Simulation summary

Calculations on HgZn$_3$Se$_2$Te$_2$ in #160 (uniaxial strain ε = +1% along [1$\bar{1}$00]) with MACE-MPA-0 (machine-learned potential) yield a strain energy of 0.433 meV atom⁻¹ and a uniaxial stress σ (positive in tension) of 0.492 GPa. Calculations on FrRbSe$_2$S$_2$ in #12 with HSE06 (remark: doubtful: it includes the strain energy of another functional's geometry) yield an excess enthalpy over a mechanical mixture of C2/m FrRbSe$_4$ and C2/m FrRbS$_4$ of 25.01 meV atom⁻¹. With PET-MAD-S 1.6 (machine-learned potential), we obtain for K$_5$ClI$_4$ in #71 a heat of formation of -1.91 eV per atom. With LDA, we obtain for Sc$_2$GeSb$_2$Te$_7$ in #164 a heat of formation of -0.54 eV per atom.